## aluminum arsenide (AlAs) [Pbam], (001) surface
r2SCAN+rVV10 results
surface energy: 0.90 J/m²

## NbMoSi4P8 [Pm], (001) surface
r2SCAN+D4 results
surface energy: 0.15 J/m²

## silver chloride (Ag4Cl) [Cmcm], (010) surface
r2SCAN+rVV10 results
surface energy: 0.17 J/m²

## platinum silicide (Pt5Si3) [Fmmm], (001) surface
DFT-r2SCAN results
surface energy: 0.87 J/m²

## TmLuO3 [R-3], (01-12) surface
r2SCAN+rVV10 results
surface energy: 1.54 J/m²

## Sr-Ag-Au compound SrAg4Au [P-6m2], (11-20) surface
DFT-r2SCAN results
surface energy: 0.86 J/m²

## (10-1)-oriented KGeNbO5 surface [P2_1/c]
DFT-r2SCAN results
surface energy: 0.80 J/m²

## (010)-oriented Ac2Sb3S2 surface [Cmcm]
DFT-r2SCAN results
surface energy: 0.10 J/m²

## (01-18)-oriented Po3Te2 surface [R-3m]
r2SCAN+rVV10 results
surface energy: 0.33 J/m²

## CdGa2GeAs4 [Pmn21], (010) surface
r2SCAN+rVV10 results
surface energy: 0.70 J/m²

## cesium iron aluminum hydride (CsFeAlH6) [P-3m1], (11-20) surface, spin polarization neglected
r2SCAN+rVV10 results
surface energy: 0.17 J/m²

## LaAgSe2 [P21/c], (102) surface
DFT-r2SCAN results
surface energy: 0.46 J/m²

## titanium tungsten oxide (TiWO4) [P2_1/m], (10-1) surface
DFT-r2SCAN results
surface energy: 0.60 J/m²

## CoPt3 [Pm-3m], (221) surface
DFT-r2SCAN results
surface energy: 1.97 J/m²

## gadolinium tantalum oxide (GdTaO3) [Amm2], (111) surface
DFT-r2SCAN results
remark: may be polar
surface energy: 1.60 J/m²

## (001)-oriented ordered Ag4Br0.5Cl0.5 surface [P4/nmm]
r2SCAN+rVV10 results
surface energy: 0.16 J/m²

## (0001)-oriented NaSc2PS2 surface [P-3m1]
r2SCAN+rVV10 results
surface energy: 0.80 J/m²

## (111)-oriented Li10Au3Zn4GaAl2As10 surface [C222]
DFT-r2SCAN results
surface energy: 0.54 J/m²

## (110)-oriented CdAlSiAs3 surface [Cc]
DFT-r2SCAN results
surface energy: 0.60 J/m²

## (001)-oriented RuAsSe surface [P2_1/c]
r2SCAN+rVV10 results
surface energy: 1.44 J/m²

## (112)-oriented tetragonal WB surface
DFT-r2SCAN results
surface energy: 2.43 J/m²

## ZnS2 [Pa-3], (100) surface
DFT-r2SCAN results
surface energy: 0.31 J/m²

## Nb-Al-Sn compound Nb6AlSn [Pm-3], (211) surface
DFT-PBEsol results
surface energy: 2.14 J/m²

## bismuth indium selenide (BiInSe2) [R-3m], (10-17) surface
DFT-r2SCAN results
surface energy: 0.23 J/m²

## rhenium gallium silicide (ReGaSi) [P4/nmm], (001) surface
DFT-r2SCAN results
surface energy: 1.77 J/m²

## strontium tantalum oxide (SrTa2O6) [Pnma], (201) surface
DFT-r2SCAN results
surface energy: 0.97 J/m²

## bismuth indium oxide (BiInO3) [R3c], (11-20) surface
r2SCAN+rVV10 results
surface energy: 1.20 J/m²

## lanthanum aluminum oxide (La4Al2O9) [P2_1/c], (011) surface
DFT-r2SCAN results
surface energy: 1.12 J/m²

## cesium lanthanum silver telluride (CsLa2Ag3Te5) [Cmcm], (130) surface
r2SCAN+rVV10 results
surface energy: 0.42 J/m²

## (001)-oriented GeO2 surface [P2/m]
DFT-r2SCAN results
surface energy: 0.93 J/m²

## neodymium nickel silicide (NdNi2Si2) [I4/mmm], (001) surface, spin polarization neglected
DFT-PBEsol results
surface energy: 1.78 J/m²

## cesium sodium iridium fluoride (Cs2NaIrF6) [Fm-3m], (210) surface
DFT-r2SCAN results
remark: may be polar
surface energy: 0.54 J/m²